DFT results

DFT-r2SCAN run on SrCu2TiS4 [I222] (remark: has imaginary modes; without LO-TO splitting) finished: ω_max(Γ) = 409 1/cm
r²SCAN + SOC run on weberite-type TaY3O7 [C2221], free carriers (electrons) finished: thermopower S with 1e+18 carriers/cm³ at 300 K = -585 μV K⁻¹, thermopower S with 1e+19 carriers/cm³ at 300 K = -389 μV K⁻¹, thermopower S with 1e+20 carriers/cm³ at 300 K = -209 μV K⁻¹, thermopower S with 1e+21 carriers/cm³ at 300 K = -73 μV K⁻¹
DFT-r2SCAN run on GaCrS3 [C2/c], at 300 K finished: phonon thermal conductivity in the a direction inside one 100 nm grain = 2.3 W m-1 K-1, lattice thermal conductivity κ_L of an individual 100 nm crystallite along the b axis = 2.6 W m-1 K-1, c-axis lattice thermal conductivity of a single 100 nm grain = 3.9 W m-1 K-1
r²SCAN+rVV10 run on BiGeTe3 [C2/m] finished: phonon band centre = 86 1/cm, Debye temperature from the mean phonon frequency = 166 K, largest phonon band gap = 7 1/cm, E_ZPE = 16.1 meV atom⁻¹, gravimetric heat capacity at constant volume (298 K) = 0.185 J g⁻¹ K⁻¹